Computed values

C9H6N2O5 (space group P-1); r2SCAN + SOC; r2SCAN gap with the coupling 2.17 eV
YRh₂P₂ (space group #129); r2SCAN; wavelength (dip in reflectance) 480 nm; reflectance (dip in reflectance) 41 %